Calculated properties

Interstitial Cu in 4H-SiC [P63mc] (4H polytype, charge +1, no free-carrier scattering, averaged over directions) was studied in r2SCAN + T-matrix and Boltzmann transport (remark: this method missed its lab check on dopants that give free carriers; the defect's scattering is probably a little low; rough, as it's largely extrapolated to long waves), where its phononic thermal conductivity at room temperature with 1 × 10²¹ defects per cubic centimetre equals 69.8 W/(m K).